First-principles data

## Be₂PI [R3m], 2D form, number of layers: 2
PBEsol+SOC results
remark: doubtful
electron affinity (EA): 4.74 eV

## NbTaC₂ [P3̄m1]
DFT-PBEsol results
length of lattice vector a: 3.110 angstrom
lattice constant c: 5.523 angstrom
density: 10.69 g/cm3
mean distance to the closest neighbouring atom: 2.258 angstrom
minimum nearest-neighbour distance: 2.250 angstrom

## Ga₄Se₃S [P3m1], Ga_S⁰ center, 32-atom supercell, referenced to the pure elements
PBE+D3 results
remark: doubtful: it includes the strain energy of another functional's geometry
formation enthalpy: 3.10 eV

## Ga₃InPSb₃ [Cm]
DFT-PBE results
DOS near EF (about ±0.4 eV): 0.068 states/eV per atom

## PbF2 [P41212]
r²SCAN+D3(BJ) results
calculated direct band gap: 4.791 eV
measured: PbF2 (cubic, Fm-3m): band gap = 5.0 eV

## SiGe₃N₄O₂ [P1]
DFT-PBEsol results
Voigt–Reuss–Hill shear modulus: 67.70 GPa
modulus of elasticity (Hill average): 162.3 GPa
maximum zone-centre vibrational frequency of the computational cell: 978.8 cm-1
ΔE_mix vs. Cmc21 Ge₂N₂O and Cmc21 Si₂N₂O: 1.439 meV per atom
VRH Poisson's ratio: 0.199
longitudinal sound velocity vl (polycrystalline): 6.586 km/s

## (110)-oriented chalcopyrite InCuSe₂ surface, film thickness 6.1 Å
DFT (LDA) results
calculated band-gap energy: 0.67 eV
measured: bulk InCuSe2 (chalcopyrite, I-42d): band gap = 1.0 eV (direct)

## HgSO₄ [Pmn2₁], In_Hg center, doped with 25% indium
DFT-PBEsol results
remark: doubtful
length of lattice vector a: 6.662 angstrom

## 1T-SnSe₂, 2D form, 1-layer slab
DFT (r2SCAN) results
calculated band-gap energy: 1.04 eV
measured: bulk SnSe2 (P-3m1): band gap = 1.0 eV

## (100)-oriented TiSi surface [Cmmm], film thickness 3.6 Å
DFT (LDA) results
remark: doubtful: it includes the strain energy of another functional's geometry
E_surf: 1.95 J/m^2

## Ti2VCN2 [P3m1], (11-20) surface, 7.4 Å film
DFT (LDA) results
vacuum work function: 3.84 eV

## TiBaO₃ [Pm], Oᵢ⁰ center, -1% biaxial (001) strain, 30-atom supercell, elemental reference states
DFT-PBEsol results
formation enthalpy: 1.73 eV

## (110)-oriented MnCoFe₂ surface [P4/mmm], film thickness 5.9 Å
MEAM (force field) results
E_surf: 2.06 J/m^2

## Ti4N4Cl3Br [Fmm2], sheet, 2 layers
PBE0 results
remark: doubtful
ionization potential: 7.55 eV

## LuZrAu4 [C2/m]
AM05 results
remark: doubtful: it includes the strain energy of another functional's geometry
ΔEf: -0.75 eV atom⁻¹

## (112̄0)-oriented Ge₃C surface [P6̄m2], film thickness 9.0 Å
DFT (r2SCAN) results
remark: doubtful
vacuum work function: 4.52 eV

## Al [Fm-3m]
DFT-PBE results
length of lattice vector a: 4.042 angstrom
measured: a = 4.049 Å (fcc)

## TiO2 [P3121]
DFT-PBE results
ΔEf: -3.02 eV atom⁻¹
measured: TiO2 (phase not stated): formation enthalpy = -944.7 kJ/mol (298 K)

## In₂Al₂BP₅ [Cm]
DFT-PBE results
volume: 20.7 Å3/atom

## Sn₂Si₄C₅Ge [Pm]
DFT (LDA) results
DOS near EF (about ±0.4 eV): 0.100 states/eV per atom

## (001)-oriented PtCo₅ surface [P2/m], film thickness 12.2 Å
DFT-PBEsol results
net magnetic moment μ: 1.53 Bohr magnetons per atom

## AlAg [P6̄m2], Si_Al center, 8.33% Si-doped, under -0.8% (0001) epitaxial strain
DFT (LDA) results
DOS near EF (about ±0.4 eV): 0.264 states/eV per atom

## (112̄0)-oriented AlGaSb₂ surface [R3m], film thickness 8.7 Å
DFT-PBEsol results
ionization potential: 4.72 eV

## Bi₃SbTe₆, Va_Te⁰ center (site 1 of 6) in a sheet, 20-atom supercell, referenced to the pure elements
DFT (LDA) results
formation enthalpy: 1.35 eV